PBE0-D3(BJ) run on gas-phase reaction SeMe(NEtMe) → SeMe + NEtMe finished: Se-N distance to the leaving ligand in the reactant = 1.843 Å, total Wiberg-Mayer bond order to the leaving ligand = 0.95, relaxed force constant of the bond that breaks = 276 N/m, Bader charge on the leaving ligand in the reactant = -0.34 e, electronic dissociation energy to unrelaxed fragments = 222 kJ/mol
PBE0-D3(BJ) run on gas-phase reaction Se(NMe2) → Se + NMe2 finished: Se-N distance to the leaving ligand in the reactant = 1.782 Å, total Wiberg-Mayer bond order to the leaving ligand = 1.29, relaxed force constant of the bond that breaks = 443 N/m, Bader charge on the leaving ligand in the reactant = -0.21 e, electronic dissociation energy to unrelaxed fragments = 268 kJ/mol
PBE0-D3(BJ) run on gas-phase reaction Se(NH2)2 → Se(NH2) + NH2 finished: Se-N distance to the leaving ligand in the reactant = 1.830 Å, total Wiberg-Mayer bond order to the leaving ligand = 0.97, relaxed force constant of the bond that breaks = 278 N/m, Bader charge on the leaving ligand in the reactant = -0.38 e, electronic dissociation energy to unrelaxed fragments = 254 kJ/mol
PBE0-D3(BJ) run on gas-phase reaction SeMe(NHtBu) → SeMe + NHtBu finished: Se-N distance to the leaving ligand in the reactant = 1.851 Å, total Wiberg-Mayer bond order to the leaving ligand = 0.96, relaxed force constant of the bond that breaks = 269 N/m, Bader charge on the leaving ligand in the reactant = -0.33 e, electronic dissociation energy to unrelaxed fragments = 251 kJ/mol
PBE0-D3(BJ) run on gas-phase reaction SeH(NEtMe) → SeH + NEtMe finished: Se-N distance to the leaving ligand in the reactant = 1.842 Å, total Wiberg-Mayer bond order to the leaving ligand = 0.96, relaxed force constant of the bond that breaks = 282 N/m, Bader charge on the leaving ligand in the reactant = -0.31 e, electronic dissociation energy to unrelaxed fragments = 222 kJ/mol